An O atom (bonded to 2 In and 1 Zn; 2.78 Å from the defect) at an O vacancy holding two H (charge 0; as two H on metals; the missing O was bonded to 2 In, 1 Ga and 1 Zn; nearest metals Zn at 2.0 Å, Ga at 2.4 Å, In at 2.5 Å, In at 2.5 Å and Ga at 3.3 Å) in InGaZnO4 (amorphous, low density, 4.75 g/cm³) was studied in HSE06 on r2SCAN geometries (remark: such values missed their lab check; a learned potential made the glass), where its C_Q (e²qQ/h) of ¹⁷O equals 5.25 MHz.